Compound & Symmetry & Method & Remark & Electron-phonon resistivity ρe-ph at T = 295 K [uOhm cm] & Electron-phonon resistivity ρe-ph at T = 373 K [uOhm cm] \\
\hline
ZrP & #225 & RPBE + Boltzmann transport & the same calculation in r2SCAN missed its lab check & 29.4 & 37.5 \\